First-principles data

crystal, space group, case, functional, result
Nb4VRu3, Cmmm, -, MS-PBEl, calculated bandgap energy 0.00 eV
Zr2RuGe2, P4/mbm, "neutral zirconium on the ruthenium site (Zr_Ru), 30-atom supercell, referenced to the pure elements", r2SCAN+rVV10, energy of formation 1.77 eV
Ag2CuPO4, P1, "neutral O vacancy (site 3 of 4), 32-atom cell, from the pure elements", DFT-PBEsol, energy of formation 3.21 eV
LaTl5Te4(110) surface, C2/m, 8.9 Å thin film, HSE12, calculated bandgap energy 1.84 eV
Pb4S2SeTe, Pm, -, DFT-HSE06, calculated widest DOS gap near the Fermi level EF 0.666 eV; calculated E_gap (HOMO-LUMO) 0.666 eV
YCuO3(100) surface, Pnma, 6.2 Å thin film, HSE12, electron affinity χ 4.94 eV
ZrCuGe(001) surface, Pnma, 14.6 Å thin film, DFT (LDA), work function 3.70 eV
K2LiAlH6, Fm-3m, -, AM05, mean atomic volume 11.8 Å³ per atom